## BaSrMn2F12 [R-3m]
DFT-LDA results
remark: doubtful: it includes the strain energy of another functional's geometry
mixing energy relative to SrMnF6 and BaMnF6 in the R-3m structure: 0.805 meV atom⁻¹